crystal & system & functional & remark & log10(k∞/cm³ molecule⁻¹ s⁻¹) at 100 °C & log10(k∞/cm³ molecule⁻¹ s⁻¹) at 200 °C & log10(k∞/cm³ molecule⁻¹ s⁻¹) at 300 °C & log10(k∞/cm³ molecule⁻¹ s⁻¹) at 400 °C \\
\hline
the gas-phase reaction Hf(CH3)2Cp2 + Si(NH2)4 → Hf(CH3)2(NH2)Cp + Si(NH2)3(cyclo[CHCHCHCHCH]) & second reactant: a molecular model of an amino group; surface modeled: silicon nitride & transition-state theory with Eckart tunneling on r2SCAN-D4//ωB97X-D3(BJ) & not checked against measurements; another of the model's groups binds in the highest saddle, which may lie too low; a lower saddle may exist & -34.9 & -31.0 & -28.5 & -26.7 \\